DFT results

Task: estimate the PBEsol+DMFT result for an In-on-Ni substitution in wolframite-type nickel tungstate (substitution level 1/4) (remark: not the ground state).
Answer: largest lasting moment of a d shell in the paramagnet 1.856 μB and largest instantaneous moment of a d shell 1.902 μB

Task: estimate the HSE06 result for a thin (001)-oriented layer of Ag5 Sc6 Sn1 (t_film ≈ 7 Å, surface ∥ parent {110}_cubic, outermost Ag → Cu).
Answer: calculated band gap 0.00 eV

Q: What does r²SCAN give for Mg2 Sc1 Zn1 (space group P4mm, tetragonal)?
A: The density of states within about 0.4 eV of the Fermi level is 0.628 states/eV per atom.

Task: estimate the PBEsol result for LaZnGe (space group Cmcm).
Answer: volume 22.3 Å³/atom